- NpPt2Ge2 in P21/c, No. 14: DFT (PBEsol) maximum atomic magnetic moment μ_max 3.59 μB, saturation magnetization 0.00 T, magnitude of the spin polarization at the Fermi level 0.0 %, magnetic energy difference ΔE = E_other − EFM (lowest-energy other order) -35 meV per magnetic atom
- Cr4B6O15 in R3: r²SCAN+U maximum atomic magnetic moment μ_max 2.38 μB, saturation magnetization 0.00 T, magnetic energy difference ΔE = E_other − EFM (lowest-energy other order) -41 meV per magnetic atom
- Rb2NaFe3O6 in I212121, No. 24: r2SCAN meta-GGA maximum atomic magnetic moment μ_max 3.50 μB, saturation magnetization 0.00 T, magnetic energy difference ΔE = E_other − EFM (lowest-energy other order) -439 meV per magnetic atom
- Mn3Ru in Cmcm: r2SCAN meta-GGA maximum atomic magnetic moment μ_max 3.65 μB, saturation magnetization 0.82 T, magnitude of the spin polarization at the Fermi level 21 %
- CuPdF6 in C2, No. 5: r2SCAN meta-GGA maximum atomic magnetic moment μ_max 0.80 μB, saturation magnetization 0.13 T, magnetic energy difference ΔE = E_other − EFM (lowest-energy other order) 7 meV per magnetic atom
- KPdRhF6 in P4mm, No. 99: HSE06 hybrid DFT maximum atomic magnetic moment μ_max 1.35 μB, saturation magnetization 0.01 T, magnetic energy difference ΔE = E_other − EFM (lowest-energy other order) -33 meV per magnetic atom
- Na2FeInO4 in P2/m: r2SCAN meta-GGA maximum atomic magnetic moment μ_max 3.95 μB, saturation magnetization 0.00 T, magnetic energy difference ΔE = E_other − EFM (lowest-energy other order) -9 meV per magnetic atom
- La6Co13Sb in I4/mcm: r2SCAN meta-GGA maximum atomic magnetic moment μ_max 1.89 μB, saturation magnetization 0.63 T, magnitude of the spin polarization at the Fermi level 40 %, magnetic energy difference ΔE = E_other − EFM (lowest-energy other order) 13 meV per magnetic atom